Simulation summary

compound	theory	remark	result
β-Ga1.75Al0.25O3–β-Al0.75In0.5Ga0.75O3 heterointerface grown on β-Ga2O3(010)	a dielectric-dependent hybrid + SOC	-	electron barrier from β-Ga1.75Al0.25O3 into β-Al0.75In0.5Ga0.75O3 -0.264 eV; computed band gap of β-Ga1.75Al0.25O3 5.240 eV; computed band gap of β-Al0.75In0.5Ga0.75O3 4.960 eV
Si–Ge0.8125Si0.1875 heterointerface grown on Si(110)	HSE06 + SOC	-	electron barrier from Si into Ge0.8125Si0.1875 0.135 eV; hole barrier from Si into Ge0.8125Si0.1875 -0.876 eV; computed band gap of Si 1.123 eV; computed band gap of Ge0.8125Si0.1875 0.381 eV
AlAs0.8125Sb0.1875/GaAs on GaAs(001)	HSE06 + SOC	-	electron barrier from AlAs0.8125Sb0.1875 into GaAs -0.048 eV; hole barrier from AlAs0.8125Sb0.1875 into GaAs -0.183 eV; computed band gap of AlAs0.8125Sb0.1875 1.535 eV; computed band gap of GaAs 1.304 eV
In0.625Ga0.375As0.5625P0.4375/InP on InP(110)	HSE06 + SOC	-	electron barrier from In0.625Ga0.375As0.5625P0.4375 into InP 0.194 eV; hole barrier from In0.625Ga0.375As0.5625P0.4375 into InP 0.301 eV; computed band gap of In0.625Ga0.375As0.5625P0.4375 0.889 eV; computed band gap of InP 1.384 eV
AlAs0.0625Sb0.9375/In0.6875Ga0.3125As0.5Sb0.5 on GaSb(001)	HSE06 + SOC	-	electron barrier from AlAs0.0625Sb0.9375 into In0.6875Ga0.3125As0.5Sb0.5 -1.062 eV; hole barrier from AlAs0.0625Sb0.9375 into In0.6875Ga0.3125As0.5Sb0.5 -0.234 eV; computed band gap of AlAs0.0625Sb0.9375 1.502 eV; computed band gap of In0.6875Ga0.3125As0.5Sb0.5 0.205 eV
InSb0.875As0.125–Al0.1875In0.8125Sb heterointerface grown on Al0.1875In0.8125Sb(001)	HSE06 + SOC	a layer has next to no gap	electron barrier from InSb0.875As0.125 into Al0.1875In0.8125Sb 0.383 eV; hole barrier from InSb0.875As0.125 into Al0.1875In0.8125Sb 0.053 eV; computed band gap of InSb0.875As0.125 -0.013 eV; computed band gap of Al0.1875In0.8125Sb 0.423 eV
InAs–InP0.625As0.375 heterointerface grown on InAs(001)	HSE06 + SOC	-	electron barrier from InAs into InP0.625As0.375 0.286 eV; hole barrier from InAs into InP0.625As0.375 0.143 eV; computed band gap of InAs 0.300 eV; computed band gap of InP0.625As0.375 0.728 eV
InP–Ga0.4375In0.5625P heterointerface grown on InP(001)	HSE06 + SOC	-	electron barrier from InP into Ga0.4375In0.5625P 0.158 eV; hole barrier from InP into Ga0.4375In0.5625P -0.183 eV; computed band gap of InP 1.384 eV; computed band gap of Ga0.4375In0.5625P 1.360 eV
In0.0625Ga0.9375As0.6875P0.3125/In0.4375Ga0.5625As0.5P0.5 on AlAs(001)	HSE06 + SOC	-	electron barrier from In0.0625Ga0.9375As0.6875P0.3125 into In0.4375Ga0.5625As0.5P0.5 -0.150 eV; hole barrier from In0.0625Ga0.9375As0.6875P0.3125 into In0.4375Ga0.5625As0.5P0.5 0.057 eV; computed band gap of In0.0625Ga0.9375As0.6875P0.3125 1.438 eV; computed band gap of In0.4375Ga0.5625As0.5P0.5 1.345 eV
KNbO3–Pb0.5Ba0.5TiO3 heterointerface grown on KTaO3(001)	a dielectric-dependent hybrid + SOC	this method failed a lab check: barrier for electrons	electron barrier from KNbO3 into Pb0.5Ba0.5TiO3 0.356 eV
Al0.5Ga0.5N/Al0.3125Ga0.6875N on GaN(10−10)	HSE06 + SOC	-	electron barrier from Al0.5Ga0.5N into Al0.3125Ga0.6875N -0.192 eV; computed band gap of Al0.5Ga0.5N 3.979 eV; computed band gap of Al0.3125Ga0.6875N 3.695 eV
CdTe0.875Se0.125–CdTe0.625Se0.375 heterointerface grown on CdTe(001)	HSE06 + SOC	-	electron barrier from CdTe0.875Se0.125 into CdTe0.625Se0.375 -0.166 eV; hole barrier from CdTe0.875Se0.125 into CdTe0.625Se0.375 0.085 eV; computed band gap of CdTe0.875Se0.125 1.141 eV; computed band gap of CdTe0.625Se0.375 1.061 eV
In0.9375Al0.0625As0.5625P0.4375–InP0.5625As0.4375 heterointerface grown on InP(001)	HSE06 + SOC	-	electron barrier from In0.9375Al0.0625As0.5625P0.4375 into InP0.5625As0.4375 -0.027 eV; hole barrier from In0.9375Al0.0625As0.5625P0.4375 into InP0.5625As0.4375 0.031 eV; computed band gap of In0.9375Al0.0625As0.5625P0.4375 0.893 eV; computed band gap of InP0.5625As0.4375 0.896 eV
Cd0.5625Zn0.4375S–ZnSe heterointerface grown on GaAs(001)	HSE06 + SOC	-	electron barrier from Cd0.5625Zn0.4375S into ZnSe 0.450 eV; hole barrier from Cd0.5625Zn0.4375S into ZnSe -0.642 eV; computed band gap of Cd0.5625Zn0.4375S 2.510 eV; computed band gap of ZnSe 2.318 eV
Pb0.5Ca0.5TiO3–KNb0.5Ta0.5O3 heterointerface grown on KNb0.5Ta0.5O3(001)	a dielectric-dependent hybrid + SOC	this method failed a lab check: barrier for electrons	electron barrier from Pb0.5Ca0.5TiO3 into KNb0.5Ta0.5O3 -0.323 eV
In0.4375Ga0.5625As0.875P0.125/GaAs on GaAs(001)	HSE06 + SOC	-	electron barrier from In0.4375Ga0.5625As0.875P0.125 into GaAs 0.277 eV; hole barrier from In0.4375Ga0.5625As0.875P0.125 into GaAs 0.106 eV; computed band gap of In0.4375Ga0.5625As0.875P0.125 0.922 eV; computed band gap of GaAs 1.304 eV
In0.0625Al0.5625Ga0.375Sb/CdS0.75Te0.25 on Zn0.9375Mg0.0625Te(110)	HSE06 + SOC	this method failed a lab check: barrier for electrons	electron barrier from In0.0625Al0.5625Ga0.375Sb into CdS0.75Te0.25 -1.107 eV
In0.5625Al0.25Ga0.1875As–InSb0.125P0.875 heterointerface grown on InP(001)	HSE06 + SOC	-	electron barrier from In0.5625Al0.25Ga0.1875As into InSb0.125P0.875 -0.023 eV; hole barrier from In0.5625Al0.25Ga0.1875As into InSb0.125P0.875 -0.034 eV; computed band gap of In0.5625Al0.25Ga0.1875As 0.981 eV; computed band gap of InSb0.125P0.875 0.925 eV
InAs/Hg0.3125Zn0.6875Se0.75Te0.25 on Cd0.0625Mg0.9375Se(110)	HSE06 + SOC	this method failed a lab check: barrier for electrons	electron barrier from InAs into Hg0.3125Zn0.6875Se0.75Te0.25 0.187 eV
AlSb–In0.875Ga0.125As0.75Sb0.25 heterointerface grown on GaSb(110)	HSE06 + SOC	-	electron barrier from AlSb into In0.875Ga0.125As0.75Sb0.25 -1.280 eV; hole barrier from AlSb into In0.875Ga0.125As0.75Sb0.25 -0.042 eV; computed band gap of AlSb 1.433 eV; computed band gap of In0.875Ga0.125As0.75Sb0.25 0.112 eV
Ga0.125Al0.875Sb–Al0.9375In0.0625Sb heterointerface grown on Al0.6875Ga0.3125Sb(001)	HSE06 + SOC	-	electron barrier from Ga0.125Al0.875Sb into Al0.9375In0.0625Sb 0.004 eV; hole barrier from Ga0.125Al0.875Sb into Al0.9375In0.0625Sb 0.006 eV; computed band gap of Ga0.125Al0.875Sb 1.453 eV; computed band gap of Al0.9375In0.0625Sb 1.462 eV
Zn0.125Mg0.875S0.75Te0.25–CdS heterointerface grown on InP(001)	HSE06 + SOC	-	electron barrier from Zn0.125Mg0.875S0.75Te0.25 into CdS -1.214 eV; hole barrier from Zn0.125Mg0.875S0.75Te0.25 into CdS 0.364 eV; computed band gap of Zn0.125Mg0.875S0.75Te0.25 2.943 eV; computed band gap of CdS 2.092 eV
β-Al0.5In0.25Ga1.25O3–β-Ga2O3 heterointerface grown on β-Al0.75Ga1.25O3(010)	a dielectric-dependent hybrid + SOC	-	electron barrier from β-Al0.5In0.25Ga1.25O3 into β-Ga2O3 -0.202 eV; computed band gap of β-Al0.5In0.25Ga1.25O3 5.239 eV; computed band gap of β-Ga2O3 5.204 eV
ZnO–Zn0.6875Mg0.3125O heterointerface grown on Mg0.1875Zn0.8125O(0001)	HSE06 + SOC	-	electron barrier from ZnO into Zn0.6875Mg0.3125O 0.411 eV; computed band gap of ZnO 2.472 eV; computed band gap of Zn0.6875Mg0.3125O 3.148 eV